Simulation summary

[r2SCAN+U+rVV10] Cs2CrCl5 [No. 123]: m*_DOS (electrons) = 5.3 m_e, effective density of states for electrons at T = 300 K = 3.1e+20 cm^-3, energy distance to the next-lowest conduction band with the same spin orientation = 1.04 eV, valence-band hole effective mass = 2.9 m_e, density-of-states mass m_d* for holes = 4.3 m_e, N_V (300 K) = 2.3e+20 cm^-3
[r2SCAN+rVV10] C30H16CuN6O2 [No. 2]: m*_DOS (electrons) = 3.5 m_e, effective density of states for electrons at T = 300 K = 1.6e+20 cm^-3, energy distance to the next-lowest conduction band with the same spin orientation = 1.15 eV, energy offset to the CBM of the other spin channel = 0.01 eV, valence-band hole effective mass = 1.9 m_e, density-of-states mass m_d* for holes = 3.0 m_e
[r2SCAN+rVV10] C2H4Ba2F2O6S2 [No. 14]: m*_DOS (electrons) = 1.0 m_e, effective density of states for electrons at T = 300 K = 2.6e+19 cm^-3, ΔE to next CB = 0.46 eV, valence-band hole effective mass = 9.8 m_e, density-of-states mass m_d* for holes = 12 m_e, N_V (300 K) = 1.1e+21 cm^-3
[r2SCAN+rVV10] Cs2AgPmI6 [No. 164]: m*_DOS (electrons) = 1.6 m_e, effective density of states for electrons at T = 300 K = 5.1e+19 cm^-3, ΔE to next CB = 0.33 eV, valence-band hole effective mass = 1.7 m_e, density-of-states mass m_d* for holes = 6.9 m_e, N_V (300 K) = 4.6e+20 cm^-3
[r2SCAN+rVV10] Sr3Ca3SnS8 [No. 166]: m*_DOS (electrons) = 0.37 m_e, effective density of states for electrons at T = 300 K = 5.7e+18 cm^-3, ΔE to next CB = 1.76 eV, valence-band hole effective mass = 1.2 m_e, density-of-states mass m_d* for holes = 2.0 m_e, N_V (300 K) = 7.1e+19 cm^-3
[r2SCAN+U] AlCrMoO6 [No. 102]: m*_DOS (electrons) = 5.5 m_e, effective density of states for electrons at T = 300 K = 3.3e+20 cm^-3, energy distance to the next-lowest conduction band with the same spin orientation = 0.08 eV, valence-band hole effective mass = 2.5 m_e, density-of-states mass m_d* for holes = 3.7 m_e, N_V (300 K) = 1.8e+20 cm^-3
[r2SCAN+rVV10] TbAg3(CN)6·3H2O [P63/mcm]: m*_DOS (electrons) = 0.81 m_e, effective density of states for electrons at T = 300 K = 1.8e+19 cm^-3, ΔE to next CB = 0.00 eV, valence-band hole effective mass = 1.8 m_e, density-of-states mass m_d* for holes = 3.0 m_e, N_V (300 K) = 1.3e+20 cm^-3
[r²SCAN] Na3PbF7 [Cm]: m*_DOS (electrons) = 0.89 m_e, effective density of states for electrons at T = 300 K = 2.1e+19 cm^-3, ΔE to next CB = 4.89 eV, valence-band hole effective mass = 4.6 m_e, density-of-states mass m_d* for holes = 6.0 m_e, N_V (300 K) = 3.7e+20 cm^-3